Simulation summary

Task: estimate the r²SCAN+rVV10 result for the reaction W(CO)6 → WC6O6* (in which the surface's Si-N bond parts) on a-Si3N4 slab terminated by NH2 (4.3 nm⁻²) and NH (4.3 nm⁻²) (lateral cell area: 1.16 nm²) (remark: its edge-sharing tetrahedra may be unusually reactive; one patch of a glass that a learned potential made; the slab has a lower form).
Answer: bond distance of the new O-Si bond in the final state 1.68 Å and bond distance of the new C-N bond in the final state 1.33 Å

Task: estimate the r²SCAN+rVV10 result for the ligand transfer F* + Hacac → acac* + HF, which hands acac to a top Si atom (originally bonded to 3 O and 1 F) on α-cristobalite SiO2(101) with 4.9 F atoms per nm² (lateral cell area of 1.63 nm²) (remark: the product has a lower form).
Answer: length of the O–Si bond formed in the reaction, in the product geometry 1.62 Å

Q: What does r²SCAN+rVV10 give for the reaction H2O(g) → OH* + H* (dissociative adsorption) at neighbouring atoms of two dimers in one row (bare Si and bare Si) on otherwise H-passivated Si(001)-2×1 surface (2.36 nm² slab cell)?
A: The product-state bond length of the newly formed O–Si bond is 1.66 Å and the product-state bond length of the newly formed H–Si bond is 1.49 Å.